First-principles data

Calculations on Ti2V2O7 (P1) with HSE06 yield a high-frequency dielectric constant of 4.93, a RI of 2.22, a n_max − n_min of 0.465, a reflectivity below the band gap of 0.144 and a high-frequency polarizability α∞ of 18.0 Å³ per formula unit.

With r2SCAN, we obtain for K2Ga3 (I4/mmm) a strongest infrared line wavenumber of 93 cm^-1, an IR intensity of the most intense mode of 125 km/mol, an infrared intensity sum of 302 km/mol and a highest polar LO phonon frequency of 200 cm^-1.